First-principles data

Within r2SCAN+rVV10, CsTaSe3 [#36] is found to have an enthalpy of formation of -1.18 eV/atom.
KNiO2 [#12] was studied in PBEsol+DMFT at 600 K, paramagnetic, where its largest equal-time local moment ⟨m_z²⟩^(1/2) from dynamical mean-field theory (DMFT) equals 1.35 μ_B, its maximum single-axis long-lived local moment of the paramagnetic phase from DMFT equals 1.1 μ_B and its paramagnetic bandgap E_g calculated with DMFT equals 1.5 eV.
Cu2ZnO4 [Imma] was studied in DFT (r2SCAN), where its density ρ equals 5.96 g/cm³, its energy relative to the most stable decomposition products equals 155 meV/atom, its cohesion energy equals 3.72 eV/atom and its DOS at the Fermi level equals 0.33 per eV per atom.
Within DFT (r2SCAN), CuFe3S5 [#4] is found to have an enthalpy of formation of -0.50 eV/atom.